DFT results

According to a learned potential, which relaxed it where DFT didn't, SrCrTeO6 (P312, No. 149) has a volume, as a learned potential alone relaxes it of 13.33 Å³ per atom, a formation energy, as a learned potential alone relaxes it of -2.045 eV per atom and an energy above rivals, as a learned potential alone relaxes it of 36 meV per atom. According to r2SCAN, Zr2NiAl3 (R-3m, No. 166) has a largest atomic moment of 0.43 μB, a magnetisation of 0.00 T, a size of the spin polarisation at Fermi level of 0.0 % and a lead of parallel spins over the best other order of -10 meV per magnetic atom.